{"formula": "Hf2NbO6", "sg": "P-3m1", "case": "+1.5% biaxial strain in the (0001) plane", "xc": "r2SCAN", "volume [Å³ per atom]": 10.6}